{"compound": "PtCrSnO6", "space_group": "P42nm", "method": "r2SCAN meta-GGA", "B/G": 2.44, "vl [km s⁻¹]": 6.83, "sound velocity vT (shear mode) [km s⁻¹]": 3.52, "Debye-averaged speed of sound [km s⁻¹]": 3.94, "Debye temperature [K]": 530, "κ_min [W m⁻¹ K⁻¹]": 1.6}
{"compound": "sillimanite-type lithium zinc fluorosulfate", "method": "r2SCAN meta-GGA", "B/G": 2.71, "vl [km s⁻¹]": 5.90, "sound velocity vT (shear mode) [km s⁻¹]": 2.93, "Debye-averaged speed of sound [km s⁻¹]": 3.29, "Debye temperature [K]": 443, "κ_min [W m⁻¹ K⁻¹]": 1.3}
{"compound": "ilmenite-type cobalt titanate", "method": "r2SCAN+U", "B/G": 2.52, "vl [km s⁻¹]": 7.72, "sound velocity vT (shear mode) [km s⁻¹]": 3.93, "Debye-averaged speed of sound [km s⁻¹]": 4.41, "Debye temperature [K]": 602, "κ_min [W m⁻¹ K⁻¹]": 1.8, "experiment": "longitudinal speed of sound = 7.37 km/s (ilmenite structure, polycrystal)"}
{"compound": "La3Pd8Ag", "space_group": "R3m", "method": "r2SCAN meta-GGA", "remark": "metallic, and in good metals electrons carry most of the heat", "B/G": 3.29, "vl [km s⁻¹]": 3.95, "sound velocity vT (shear mode) [km s⁻¹]": 1.84, "Debye-averaged speed of sound [km s⁻¹]": 2.07, "Debye temperature [K]": 230, "κ_min [W m⁻¹ K⁻¹]": 0.59}
{"compound": "Pd6CuIn5", "space_group": "Immm", "method": "r2SCAN meta-GGA", "remark": "metallic, and in good metals electrons carry most of the heat", "B/G": 4.45, "vl [km s⁻¹]": 4.11, "sound velocity vT (shear mode) [km s⁻¹]": 1.71, "Debye-averaged speed of sound [km s⁻¹]": 1.94, "Debye temperature [K]": 225, "κ_min [W m⁻¹ K⁻¹]": 0.64}
{"compound": "CaIrPtGa2", "space_group": "P4/nmm", "method": "r2SCAN meta-GGA", "remark": "metallic, and in good metals electrons carry most of the heat", "B/G": 3.93, "vl [km s⁻¹]": 4.01, "sound velocity vT (shear mode) [km s⁻¹]": 1.75, "Debye-averaged speed of sound [km s⁻¹]": 1.97, "Debye temperature [K]": 222, "κ_min [W m⁻¹ K⁻¹]": 0.60}
{"compound": "LaPtAl4Ge2", "space_group": "R-3m", "method": "r2SCAN meta-GGA", "remark": "metallic, and in good metals electrons carry most of the heat", "B/G": 1.68, "vl [km s⁻¹]": 5.28, "sound velocity vT (shear mode) [km s⁻¹]": 3.04, "Debye-averaged speed of sound [km s⁻¹]": 3.38, "Debye temperature [K]": 368, "κ_min [W m⁻¹ K⁻¹]": 0.85}
{"compound": "InSe3", "space_group": "P1", "method": "r2SCAN+rVV10", "B/G": 1.97, "vl [km s⁻¹]": 2.71, "sound velocity vT (shear mode) [km s⁻¹]": 1.49, "Debye-averaged speed of sound [km s⁻¹]": 1.66, "Debye temperature [K]": 162, "κ_min [W m⁻¹ K⁻¹]": 0.34}